EV93 run on potassium silver gold sulfide (K2AgAuS2) (C2/m) finished: conduction-band effective mass = 0.46 m₀
r2SCAN+D3(BJ) run on tellurium(IV) oxide (C2/c) finished: conduction-band effective mass = 0.50 m₀